PBEsol run on ordered PtS0.5Se1.5, two-dimensional structure, under an in-plane biaxial strain of +2.4% finished: elastic strain energy = 13.12 meV/atom, avg. in-plane σ2D (tension > 0) = 2.231 N/m
PBE run on Pb3SnSeTe3 (P4/mmm), +1% uniaxial strain along [110] finished: elastic strain energy = 1.078 meV/atom, uniaxial stress (tension positive) = 1.014 GPa
GFN1-xTB (tight binding) run on Ti4VCN4 (No. 160), (0001) plane strained biaxially by +1.5% finished: elastic strain energy = 6.147 meV/atom, avg. in-plane stress (+ = tension) = 6.618 GPa
PET-OMat-S (machine-learned potential) run on Ba2HfTe4 (No. 139), under biaxial strain of +2.4% in the (001) plane, other dimensions fixed finished: elastic strain energy = 10.83 meV/atom, avg. in-plane stress (+ = tension) = 1.768 GPa
PBE run on potassium zinc fluoride fluoroperovskite, -2.4% strain along the [001] axis, no transverse cell relaxation finished: elastic strain energy = 3.189 meV/atom, uniaxial stress (tension positive) = -3.163 GPa
PET-OMat-S (machine-learned potential) run on TiVO4 (No. 113), +1% [110] uniaxial strain finished: elastic strain energy = 1.194 meV/atom, uniaxial stress (tension positive) = 3.615 GPa
SevenNet-l3i5+D3(BJ) (machine-learned potential) run on PbCd4S4Se (No. 119), under biaxial strain of +3% in the (100) plane, other dimensions fixed finished: elastic strain energy = 15.36 meV/atom, avg. in-plane stress (+ = tension) = 2.924 GPa
PBEsol run on LiPbAlBi2 (No. 47), (001) plane strained biaxially by +3.6% finished: elastic strain energy = 5.431 meV/atom, avg. in-plane stress (+ = tension) = 0.751 GPa
MACE-MPA-0 (machine-learned potential) run on VMnP (P4/nmm), +3% biaxial strain in the (110) plane, other dimensions held finished: elastic strain energy = 28.77 meV/atom, avg. in-plane stress (+ = tension) = 11.95 GPa
PBEsol run on Sn2GeC (No. 24), under biaxial strain of +3.6% in the (001) plane, other dimensions fixed finished: elastic strain energy = 27.23 meV/atom, avg. in-plane stress (+ = tension) = 5.486 GPa
LAK run on lithium bromide, two-dimensional structure, under an in-plane biaxial strain of +3.2% finished: elastic strain energy = 11.30 meV/atom, avg. in-plane σ2D (tension > 0) = 1.012 N/m
rigid-ion Morse (force field) run on ordered Sn0.25Ge0.75O2 (No. 71), -2.4% [010] uniaxial strain finished: elastic strain energy = 7.783 meV/atom, uniaxial stress (tension positive) = -10.59 GPa
MACE-MPA-0 (machine-learned potential) run on GeY2S4 (I-4m2), +0.75% uniaxial strain along [001] finished: elastic strain energy = 0.507 meV/atom, uniaxial stress (tension positive) = 0.892 GPa
PET-OMAD-S+D3(BJ) (machine-learned potential) run on ordered Ga0.5Al0.5As (No. 156), (0001) plane strained biaxially by +1.5% finished: elastic strain energy = 4.757 meV/atom, avg. in-plane stress (+ = tension) = 2.268 GPa
PET-OMat-S (machine-learned potential) run on spinel cobalt rhodite, (001) plane strained biaxially by -1.5% finished: elastic strain energy = 3.241 meV/atom, avg. in-plane stress (+ = tension) = -3.279 GPa
PBEsol run on SnSi7C8 (P3m1), -2% uniaxial strain along [0001] finished: elastic strain energy = 7.030 meV/atom, uniaxial stress (tension positive) = -10.29 GPa
PBEsol run on matlockite (PbFCl), (100) plane strained biaxially by -2% finished: elastic strain energy = 3.976 meV/atom, avg. in-plane stress (+ = tension) = -1.648 GPa
PET-OMAD-S (machine-learned potential) run on Y3In2Al2GaN8 (No. 8), -1.2% [100] uniaxial strain finished: elastic strain energy = 1.471 meV/atom, uniaxial stress (tension positive) = -3.352 GPa
SevenNet-0 (machine-learned potential) run on Ba2TiVO6 (No. 123), +1% [001] uniaxial strain finished: elastic strain energy = 0.531 meV/atom, uniaxial stress (tension positive) = 1.090 GPa
SevenNet-l3i5+D3(BJ) (machine-learned potential) run on Sr3HfTiO7 (No. 107), (001) plane strained biaxially by +1.2% finished: elastic strain energy = 3.589 meV/atom, avg. in-plane stress (+ = tension) = 3.359 GPa
PET-OMAD-S+D3(BJ) (machine-learned potential) run on ordered CdS0.125Se0.875 (No. 6), +2.25% shear deformation between [100] and [001] finished: elastic strain energy = 0.534 meV/atom, shear stress = 0.274 GPa
PET-OMat-S (machine-learned potential) run on Mg2CdZnO4 (No. 156), under biaxial strain of +3.6% in the (11-20) plane, other dimensions fixed finished: elastic strain energy = 24.82 meV/atom, avg. in-plane stress (+ = tension) = 7.725 GPa
PET-OMat-S (machine-learned potential) run on CoNi2GeSi2 (No. 6), (001) plane strained biaxially by +3% finished: elastic strain energy = 11.38 meV/atom, avg. in-plane stress (+ = tension) = 4.980 GPa
PBE run on BaPd2PAs (No. 123), under biaxial strain of +3% in the (001) plane, other dimensions fixed finished: elastic strain energy = 15.48 meV/atom, avg. in-plane stress (+ = tension) = 3.886 GPa